Within r²SCAN ΔSCF on r²SCAN+rVV10 geometries, a surface Ru atom (bonded to 9 Ru, and to O and C of the adsorbate; 1.2 Å below the adsorbate-free surface's top heavy atom; one of 2 alike) beside intact adsorbed CoCp(CO)2 on Ru(0001)-(2×2) with 0.25 ML of O in hcp sites (coverage 0.99 per nm²) (remark: its lab check passed, but had no case like this) is found to have a BE(Ru 3d5/2) relative to the Fermi edge with single-line experimental calibration of 279.79 eV, a Ru 3d5/2 core-level shift with respect to the substrate line of -0.21 eV, a Ru 3d5/2 XPS shift due to initial-state effects, measured from the substrate's own peak of -0.18 eV and a Ru 3d5/2 XPS shift due to final-state effects, measured from the substrate's own peak of -0.03 eV.